Simulation summary

At the HSE06+D3(BJ)-ATM level, InCdGaO4 (space group R3m, no. 160) (pressurized to 7.5 GPa) shows a theoretical band gap of 2.41 eV.
At the LDA level, ZrNbPb2O6 (space group P4/mmm, no. 123) shows a theoretical band gap of 0.00 eV.